Calculations on the etch step (*Si)3Si(CH3) + HCl(g) → (*Si)2SiCl(CH3) + *SiH (HCl breaking the Si-Si back bond) on CH₃-terminated Si(111) (one CH₃ per top-layer Si) (1.15 nm² supercell) with RPBE//r2SCAN+rVV10 (remark: not checked against measurements) yield an E_ads of the reactant (negative if bound) of 0.03 eV and a relative energy of the product (separated reactants = 0) of 1.94 eV.